Computed values

crystal; symmetry; functional; result
MnPS3; P2_1/c, no. 14; r²SCAN; "formation energy relative to the convex hull 40 meV/atom; atomization energy per atom 3.72 eV per atom; volumetric mass density 2.89 g/cm3"
Rb2CdNp2Se6; C2/m; r²SCAN+rVV10; "formation energy relative to the convex hull 51 meV/atom; atomization energy per atom 4.05 eV per atom; volumetric mass density 5.72 g/cm3; spin-orbit-corrected formation energy per atom -1.405 eV per atom"
vanadium chromium boride V11CrB8; P2/m, no. 10; r²SCAN; "V 3d projected DOS at the Fermi level (states/eV per V atom) 0.35; Cr 3d projected DOS at the Fermi level (states/eV per Cr atom) 0.37; B 2p projected DOS at the Fermi level (states/eV per B atom) 0.044"
calcium gold arsenide CaAuAs; P6_3/mmc, no. 194; r²SCAN; bulk modulus B0 69 GPa
Li2TaNbIr2Al2; P-4m2, no. 115; r²SCAN; heat of formation -0.75 eV per atom
Pd3InAl2 intermetallic; P4/mmm, no. 123; r²SCAN; "position of the reflectivity dip 490 nm; reflectance at the dip 36 %"
AgZnGa3 intermetallic; Cmcm, no. 63; r²SCAN; "ε″ (interband, 3 eV) 12; ε″ (interband, 5 eV) 3.1"
indium hafnium telluride InHf4Te8; R-3m, no. 166; r²SCAN+rVV10; "ε″ (interband, 0.5 eV) 4.9; ε″ (interband, 0.75 eV) 2.5; ε″ (interband, 1 eV) 5.4; ε″ (interband, 1.25 eV) 11; ε″ (interband, 1.5 eV) 12; ε″ (interband, 2 eV) 9.9"